Calculated properties

Calculations on P on the Si site (site 6 of 14) in ordered Ge₀.₁₂₅Si₀.₈₇₅ (P1, triclinic) (1/28 substitution) with HSE06 (remark: doubtful: it includes the strain energy of another functional's geometry) yield a substitution energy of 0.48 eV.
Calculations on S substituting for O (next to 2 Sn) in Ruddlesden-Popper Ba2SnO4 (I4/mmm) (1 in 20) with HSE06 yield a lattice constant a of 4.245 Å, a lattice constant c of 13.23 Å, a mean distance from the doped site to its 2 nearest neighbours of 2.409 Å and a change in volume per atom of 4.274 %.